La3Ni2Ge7 (Cmmm) | DFT (r2SCAN) | calculated electronic band gap: 0.00 eV
AgB3O5 (Pna21, orthorhombic) | GW (G₀W₀@r2SCAN) | calculated electronic band gap: 4.71 eV
ZnTiW(PO4)3 (R3c, rhombohedral) | r2SCAN+U | calculated electronic band gap: 0.52 eV
C17H14O3 (Cmc21, orthorhombic) | hybrid DFT (HSE06) | calculated electronic band gap: 3.66 eV
Sr2Pd6Sn (C2/m, monoclinic) | DFT (r2SCAN) | calculated electronic band gap: 0.00 eV
HoInSe2 (R-3m, rhombohedral) | hybrid DFT (HSE06) (remark: 4f levels left out) | calculated electronic band gap: 1.10 eV
Ni6SiS2 (I4mm) | DFT (r2SCAN) | calculated electronic band gap: 0.00 eV
CaMg2S3 (P-3m1) | hybrid DFT (HSE06) | calculated electronic band gap: 3.87 eV